## TiC (titanium carbide) (space group Fm3̄m, cubic), copper atom occupying a carbon lattice site
r²SCAN results
partial charge on copper from Bader analysis: -0.67 e
magnetic moment on the Cu atom: 0.0 μ_B
defect relaxation volume: 9.8 Å^3
shortest copper-titanium distance: 2.37 angstrom
shortest copper-carbon distance: 3.05 angstrom

## pristine RuAl(110), C atom (bonded to O and Mo; one of 3 alike) of intact adsorbed Mo(CO)6, coverage 1.00 per nm²
r²SCAN+rVV10 results
remark: at best metastable, as a reacted form is lower
C-O bond distance: 1.14 angstrom
C-Mo bond distance: 2.01 angstrom
height relative to the topmost heavy atom of the surface before adsorption: 3.8 angstrom

## SiO2 on Si(001) under 1.5% biaxial compression, O atom (bonded to 1 H at 0.96 Å and 1 Si at 1.61 Å with an angle of 120°; 5.4 Å into the amorphous SiO2 from the interface) in a stack
HSE06 ΔSCF results
remark: atoms' shifts narrowly missed their lab check; one small model of the interface
core-level shift (CLS) of O 1s from its mean binding energy at interior sites of the amorphous SiO₂: -0.13 eV

## InGaZnO₄ in the amorphous state, O atom (bonded to 2 In and 1 Ga; 2.93 Å from the defect) at an O vacancy holding one H (charge -1; as H on metal; the missing O was bonded to 3 In and 1 Zn; nearest metals Zn at 1.6 Å, In at 2.0 Å, In at 2.3 Å, In at 2.5 Å and Ga at 3.6 Å)
r²SCAN results
remark: not checked against measurements; a learned potential made the glass; metals trap two of the electrons, and in HSE06 such forms are almost never as stable as charge +1; without the cell's charged background, about 0.2 eV higher per unit of positive charge; with the core hole its sign may differ
O 1s binding energy shift in the initial-state approximation, relative to the O mean in the pristine film: -0.32 eV
initial-state O 1s core-level binding energy shift relative to the same atom in the defect-free structure: -0.16 eV

## 6.25 cat.% Y + 3.12 cat.% Ti co-doped tetragonal Hf₀.₅Zr₀.₅O₂ (P42/nmc) with compensating O vacancies on 1.56% of O sites, stress-free, one quasi-random Zr15Hf14Y2TiO63 cell
LDA results
remark: not checked against measurements
shortest axis of the pseudocubic unit cell: 5.033 angstrom
intermediate axis length of the pseudocubic unit cell: 5.034 angstrom
largest pseudocubic lattice parameter: 5.084 angstrom

## Mo segregated to the (213̄1) twin boundary of hcp Ru, substituting on the most compressed Ru site, one solute atom per 0.93 nm²
r²SCAN results
remark: this method missed its lab check
impurity segregation energy with respect to the substitutional position in bulk Ru (negative = attractive): 0.09 eV

## gas-phase dissociative ionization e⁻ + SiEtCl3 → SiEtCl2⁺ + Cl + 2 e⁻
ωB97M-V//ωB97X-D3(BJ) results
remark: not checked against measurements
thermochemical threshold at 0 K: 11.91 eV

## amorphous In-Ga-Zn oxide (In:Ga:Zn = 2:1:1), In atom (neighbours O at 2.13, 2.16, 2.16, 2.19, 2.22 and 2.27 Å; nearest metal In at 3.08 Å; 3.82 Å from the defect) at an O vacancy (charge +1; the missing O was bonded to 2 In and 2 Zn; nearest metals Zn at 2.2 Å, In at 2.2 Å, In at 2.3 Å, Zn at 2.5 Å and Zn at 3.5 Å)
HSE06 on r²SCAN geometries results
remark: a learned potential made the glass; it may ionize in a larger cell; this form is never the stable one in HSE06
s-channel spin population in the atom's projector augmented-wave sphere: 0.004 electrons
np↑ − np↓ within the atomic PAW sphere: 0.000 electrons
spin-up minus spin-down d occupation in the atom's PAW sphere: 0.000 electrons

## individual cobalt atom adsorbed on Si(111) whose outermost atoms are each terminated by one hydrogen atom
HSE06//r²SCAN+rVV10 results
remark: the same calculation in r2SCAN+rVV10 missed its lab check on barriers; the adatom is metastable, as it's lower once it enters or rearranges the surface; it may sink or react before it hops; it lies within the top layers, so is no ordinary adatom
Ed (hopping, easiest direction): 0.852 eV

## Dy-substituted polar orthorhombic ZrO₂ with Dy on 6.25% of cation sites and 1.56% of the O sites vacant to compensate it, stress-free, one quasi-random Zr30Dy2O63 cell, uniform polarization reversal through the tetragonal structure
LDA results
remark: not checked against measurements
ΔEsw (switching barrier): 26.8 meV per formula unit
energy of the switched state relative to the initial state, with the dopant sites unchanged: 13.8 meV per formula unit
ferroelectric polarization Ps along c, half of the total reversal 2P_s: 50.3 μC/cm²

## Ti in place of one Si atom 1.9 Å below the Si-terminated PtSi(011) surface, axes b < a < c
BEEF-vdW on rescaled rev-vdW-DF2 geometries results
remark: the same calculation in rev-vdW-DF2 missed its lab check on pure metals
E_f(Ti_Si) with respect to solid Ti and Si: 0.40 eV
ΔE_seg (this site minus the equivalent site at 5.1 Å depth): 0.09 eV

## monoclinic hafnium oxide, complex formed by a fluorine atom occupying an oxygen lattice site and an oxygen vacancy, charge -1, on the O site with 4 Hf at 2.14 to 2.25 Å and the O site with 3 Hf at 2.04 to 2.14 Å
r²SCAN results
remark: such values missed their lab check, which had only other elements; the frozen core may make Hf's shifts 10 to 20% too large
Hf 4f XPS binding energy shift from the pristine host (initial-state approximation, one atom 4.8 Å away from the defect center): -0.39 eV

## amorphous WO₃ with 4.1 OH/nm² (model of the native oxide on W), reaction O-H* + Ru(tmm)(CO)3 → O-Ru(CO)3(tmm·H)* (Ru(tmm)(CO)3 = tricarbonyl(trimethylenemethane)ruthenium) at a full inhibitor layer of trimethoxy(propyl)silane (bound by Si(nPr)(OMe)3 + H* → SiC5H13O2* + CH4O; 2.0 per nm²), less one molecule per cell,, 1.46 nm² cell, gas at 10 Pa
transition-state theory on optB88-vdW//r²SCAN+rVV10 results
remark: not checked against measurements; an unconfirmed saddle; one patch of a glass that a learned potential made; the product can fall back, so it assumes a further step that takes 1 s; with estimated vibrations
log10(r_net / s⁻¹) per site at 150 °C, competing reactions neglected: -6.2
log10(r_net / s⁻¹) per site at 250 °C, competing reactions neglected: -7.7
log10(r_net / s⁻¹) per site at 350 °C, competing reactions neglected: -8.7

## coherent Ir(111)/Ru(0001) interface doped with B, most stable interstitial site, one solute atom per 0.77 nm², matched at 1:1 surface cells, rotated by 0°, Ru strained by 0.5% and 0.5%
r²SCAN results
remark: not checked against measurements; an idealized interface, with no sites tried inside the Ru
impurity segregation energy, bulk Ir interstitial site as zero (negative = exothermic segregation): -0.23 eV

## fcc Ir (space group Fm-3m), Cu migration by the vacancy mechanism, path: the lowest for long-range travel, on Ir's site, paired with a vacancy of Ir
RPBE results
remark: a rival form or path lies close; the same calculation in PBEsol missed its lab check
ΔP_min, lowest principal value of the transition-state elastic dipole tensor less the orientational average of the ground-state one (P > 0 for expansion): -2.3 eV
middle eigenvalue of ΔP = P_saddle − ⟨P_ground state⟩, with ⟨ ⟩ the average over orientations (positive for lattice expansion): 2.9 eV
largest eigenvalue of ΔPij = Pij(saddle) − ⟨Pij(ground state)⟩ averaged over orientations (positive for lattice expansion): 13.7 eV

## ligand redistribution NbCl₅(g) + Al(CH₃)₃(g) → Nb(CH₃)Cl₄(g) + Al(CH₃)₂Cl(g)
transition-state theory with Eckart tunneling on PW6B95-D3(BJ)//ωB97X-D3(BJ) results
remark: not checked against measurements; in ωB97M-V at 300 °C it's limited by collisions, so only an upper bound; overstated, as the saddle lies below the reactants
log10 rate constant (cm3 molecule-1 s-1, 100 °C, high-P limit): -9.5
log10 rate constant (cm3 molecule-1 s-1, 200 °C, high-P limit): -9.5
log10 rate constant (cm3 molecule-1 s-1, 300 °C, high-P limit): -9.7
log10 rate constant (cm3 molecule-1 s-1, 400 °C, high-P limit): -10.2